At the DFT-PBE level, GeSi$_2$O$_6$ (space group C2, #5) (-1.2% uniaxial strain along [001]) shows a computed lowest direct band-gap energy E$_{dir}$ of 4.929 eV.